Computed values

## ZnGaInO4 in P2/m, oxygen interstitial (O(i)), ordered cations, spin moment of 1 μB in the -1 charge state and 0 μB in the -2 charge state
HSE06 results
remark: one charge is never the lowest (negative U); such barriers missed their lab check, and real ones can be far lower
classical capture barrier from the configuration-coordinate curves (electron capture at charge -1): 0.14 eV
Marcus capture barrier (electron capture at charge -1): 0.09 eV

## monoclinic HfO2, interstitial molybdenum (Mo(i)), spin magnetic moments of 0 and 1 μB in charge states +6 and +5, respectively
HISS results
remark: an unsure charge correction; the host also self-traps holes; such barriers missed their lab check, and real ones can be far lower
classical capture barrier from the configuration-coordinate curves (hole capture at charge +5): 0.06 eV
Marcus capture barrier (hole capture at charge +5): 0.06 eV

## wurtzite GaN in P63mc, W on Ga's site, net spin 1 μB at charge +2 and 2 μB at charge +1
HISS results
remark: such barriers missed their lab check, and real ones can be far lower
classical capture barrier from the configuration-coordinate curves (electron capture at charge +2): 0.58 eV
Marcus capture barrier (electron capture at charge +2): 0.51 eV
Marcus capture barrier (hole capture at charge +1): 0.71 eV

## Si-I, interstitial zirconium (Zr(i)), spin magnetic moments of 2 and 3 μB in charge states +2 and +1, respectively
HSE06 results
remark: the spin is unsure; from an extrapolated curve; such barriers missed their lab check, and real ones can be far lower
classical capture barrier from the configuration-coordinate curves (hole capture at charge +1): 0.13 eV

## beta-Si3N4 in P63/m, Ge on N's site, on the N site with 3 Si neighbours at a mean 1.73 Å, net spin 0 μB at charge +3 and 1 μB at charge +2, in a metastable form at charge +3
r2SCAN results
remark: one charge is never the lowest (negative U); one vibration describes it poorly; one charge would lose its carrier to a band; such barriers missed their lab check, and real ones can be far lower
classical capture barrier from the configuration-coordinate curves (hole capture at charge +2): 0.80 eV

## 4H-SiC, boron substitutional on carbon (BC), C(k) site, total magnetization 1 μ_B (q = 0) and 0 μ_B (q = -1)
r2SCAN results
remark: such barriers missed their lab check, and real ones can be far lower
classical capture barrier from the configuration-coordinate curves (electron capture at charge 0): 2.04 eV
Marcus capture barrier (hole capture at charge -1): 0.01 eV

## monoclinic Ga2O3, missing gallium atom (VGa), on Ga bonded to 4 O at 1.84 Å on average, magnetization 3 μB per cell at charge +2 and 2 μB per cell at charge +1
HISS results
remark: the same atoms are lower as another defect; the spin is unsure; from an extrapolated curve; such barriers missed their lab check, and real ones can be far lower
classical capture barrier from the configuration-coordinate curves (electron capture at charge +2): 0.87 eV

## diamond-cubic Ge in Fd-3m, interstitial Ge, net spin 0 μB at charge +2 and 1 μB at charge +1
r2SCAN results
remark: one charge is never the lowest (negative U); one vibration describes it poorly; one charge would lose its carrier to a band; the carrier changes its orbital on the way; from an extrapolated curve; such barriers missed their lab check, and real ones can be far lower
classical capture barrier from the configuration-coordinate curves (electron capture at charge +2): 0.26 eV